| formula | space group | case | functional | remark | result |
|---|---|---|---|---|---|
| tetragonal Bi₂Se | I4₁/amd, No. 141 | Se-site P, substituted fraction x = 1/8 | GGA-PBEsol | - | near-Fermi-level density of states (DOS, window half-width ≈ 0.4 eV) 0.352 states/eV per atom |
| monoclinic Pt₃NiSi₄ | Pm, No. 6 | neutral native Ni interstitial, 32-atom simulation cell | r²SCAN | - | near-Fermi-level density of states (DOS, window half-width ≈ 0.4 eV) 0.256 states/eV per atom |
| monoclinic Pt₃PdGe₂Si₂ | Pm, No. 6 | - | GGA-PBEsol | - | near-Fermi-level density of states (DOS, window half-width ≈ 0.4 eV) 0.269 states/eV per atom |
| rutile rhodium dioxide | - | O-site F, 25% F doping | LDA | doubtful: the average over energy may be far from the value at the Fermi level itself, and can even change the other way | near-Fermi-level density of states (DOS, window half-width ≈ 0.4 eV) 0.583 states/eV per atom |
| rhombohedral PdAu | R3̄m, No. 166 | neutral H in an interstitial position, 32-atom simulation cell | r²SCAN | - | near-Fermi-level density of states (DOS, window half-width ≈ 0.4 eV) 0.532 states/eV per atom |
| Nb2CO | P-62m | Hf substituting for Nb (next to 3 C and 3 O), 16.7% Hf | GGA-PBE | - | near-Fermi-level density of states (DOS, window half-width ≈ 0.4 eV) 0.132 states/eV per atom |
| ThSi | Pnma | Y substituting for Th, 1 in 16 | r2SCAN+SOC | - | near-Fermi-level density of states (DOS, window half-width ≈ 0.4 eV) 0.644 states/eV per atom |
| cobalt triphosphide skutterudite | - | - | LDA | doubtful | near-Fermi-level density of states (DOS, window half-width ≈ 0.4 eV) 0.059 states/eV per atom |
| Pt10In2AsP | Pmmm | - | LDA | - | near-Fermi-level density of states (DOS, window half-width ≈ 0.4 eV) 0.224 states/eV per atom |
| TaWS₄ | - | atomically thin sheet | r²SCAN | - | near-Fermi-level density of states (DOS, window half-width ≈ 0.4 eV) 0.359 states/eV per atom |
| orthorhombic FeNiSi | Cmcm, No. 63 | - | GGA-PBEsol | not the ground state | near-Fermi-level density of states (DOS, window half-width ≈ 0.4 eV) 0.826 states/eV per atom; spin polarisation near the Fermi level -41.12 %; maximum local spin moment 1.574 Bohr magnetons; alloy formation enthalpy from the I4/mmm parent compounds Fe₂Si and Ni₂Si 78.54 meV per atom |
| cubic Nb₆SnPb | Pm3̄, No. 200 | Sn-site In, substituted fraction x = 1/4 | LAK | doubtful | near-Fermi-level density of states (DOS, window half-width ≈ 0.4 eV) 1.018 states/eV per atom |
| Ta2TiMoS8 | Pmm2 | neutral Mo-on-Ta antisite (site 2 of 2), 24-atom cell | r2SCAN+D3(BJ) | - | near-Fermi-level density of states (DOS, window half-width ≈ 0.4 eV) 0.540 states/eV per atom |
| ZrTiSe₄ | - | Ti-site Nb in a sheet, 16.7% Nb doping | GGA-PBE | doubtful: the average over energy may be far from the value at the Fermi level itself, and can even change the other way | near-Fermi-level density of states (DOS, window half-width ≈ 0.4 eV) 0.251 states/eV per atom |
| SrLaSn8 | Amm2 | - | LDA | - | near-Fermi-level density of states (DOS, window half-width ≈ 0.4 eV) 0.504 states/eV per atom |
| orthorhombic W₃MoSi₈ | Cmmm, No. 65 | - | GGA-PBE | - | near-Fermi-level density of states (DOS, window half-width ≈ 0.4 eV) 0.133 states/eV per atom |
| rhombohedral Ru₂Pt | R32, No. 155 | - | LDA | - | near-Fermi-level density of states (DOS, window half-width ≈ 0.4 eV) 1.162 states/eV per atom |
| trigonal Mg₃Li₂Au | P3̄m1, No. 164 | neutral Li-on-Mg antisite defect (14-fold site), 36-atom simulation cell | GGA-PBEsol | - | near-Fermi-level density of states (DOS, window half-width ≈ 0.4 eV) 0.357 states/eV per atom |
| Pt3S2Se4 | P3m1 | neutral S vacancy (site 1 of 2), 36-atom cell | r²SCAN | - | near-Fermi-level density of states (DOS, window half-width ≈ 0.4 eV) 0.224 states/eV per atom |
| tetragonal NiCu₂Li | P4/mmm, No. 123 | Li-site Ga, substituted fraction x = 1/8 | LDA | - | near-Fermi-level density of states (DOS, window half-width ≈ 0.4 eV) 0.399 states/eV per atom |
| hexagonal vanadium nitride (VN) | P6₃/mmc, No. 194 | - | r²SCAN | - | near-Fermi-level density of states (DOS, window half-width ≈ 0.4 eV) 0.339 states/eV per atom |
| HfWC | P3m1 | neutral O interstitial, 27-atom cell | LAK | - | near-Fermi-level density of states (DOS, window half-width ≈ 0.4 eV) 0.349 states/eV per atom |
| platinum (Pt) | - | neutral H in an interstitial position, 27-atom simulation cell | LAK | doubtful | near-Fermi-level density of states (DOS, window half-width ≈ 0.4 eV) 1.366 states/eV per atom |
| hexagonal TaWCo₄ | P6̄m2, No. 187 | - | GGA-PBEsol | - | near-Fermi-level density of states (DOS, window half-width ≈ 0.4 eV) 1.464 states/eV per atom |